AlY2LaC (space group #10), Zr dopant on a La site, 1 out of 6 / DFT-HSE06 / ΔE_sub: -0.6 eV
In3Rh2Ti3 (space group #189), Ta dopant on a Ti site, 1 out of 9 / DFT-r2SCAN / ΔE_sub: 1.0 eV
HgAg4Ge2S7 (space group #9), Au dopant on an Ag site (site 2 of 4), 1 out of 8 / WC / ΔE_sub: 0.4 eV
Mg3BN3 (magnesium boron nitride) (space group #123), C dopant on a B site, 1 out of 8 / DFT (LDA) (remark: doubtful: it includes the strain energy of another functional's geometry) / ΔE_sub: 2.9 eV
kotulskite (PdTe) (space group P63/mmc), Zr substituting for Pd, 1 in 16 / DFT-HSE06 / ΔE_sub: -0.9 eV
stannite SnHgCu2Te4, I dopant on a Te site, 1 out of 16 / MACE-MPA-0 (machine-learned potential) / ΔE_sub: 0.1 eV
Rb2PbSnF6 (space group R3), Cl substituting for F (next to 1 Sn), 1 in 24 / DFT-PBEsol / ΔE_sub: 1.7 eV
chalcopyrite silver aluminum disulfide, Ti dopant on an Al site, 1 out of 8 / DFT-HSE06 (remark: doubtful: it includes the strain energy of another functional's geometry) / ΔE_sub: -0.2 eV
InSc3Y2N6 (space group #10), C dopant on a N site (next to 4 Sc and 2 Y), 1 out of 12 / DFT-r2SCAN / ΔE_sub: 4.0 eV
Rh4BaO8 (space group #166), Se dopant on an O site (site 1 of 2), 1 out of 16 / DFT-PBEsol / ΔE_sub: 1.3 eV
SnSi4 (space group #15), As dopant on a Si site (site 2 of 4), 1 out of 24 / SevenNet-l3i5 (machine-learned potential) / ΔE_sub: 0.0 eV
1T-PtSe2 (space group P-3m1), Ag substituting for Pt, 1 in 9 / r²SCAN+D3(BJ) / ΔE_sub: 1.6 eV
Au8Cr (space group #139), Pt dopant on an Au site (next to 10 Au and 2 Cr), 1 out of 24 / MS-PBEl (remark: doubtful: it includes the strain energy of another functional's geometry) / ΔE_sub: 0.0 eV
NbTa4VC6 (space group #156), Mn dopant on a vanadium site, 1 out of 4 / DFT-r2SCAN / ΔE_sub: 1.6 eV
Nb3Bi (space group Pm-3n), Cd substituting for Bi, 1 in 8 / optPBE-vdW / ΔE_sub: 0.9 eV
GaHg2CuSe4 (space group #82), Ni dopant on a Ga site, 1 out of 5 / DFT-PBEsol (remark: doubtful) / ΔE_sub: 1.6 eV